β-Si3N4(0001) with 6.0 NH2 and 6.0 NH per nm², reaction N-Ta(NMe2)4* + NH3 + NH3 → N-Ta(NH2)(NMe2)3* + HNMe2 + NH3 (co-reactant's ligand exchange; following N-H* + Ta(NMe2)5 → N-Ta(NMe2)4* + HNMe2; the grafted Ta is bonded to one NH of the surface), 1.50 nm² cell | r2SCAN+rVV10 | length of the new Ta-N bond in the product: 2.02 Å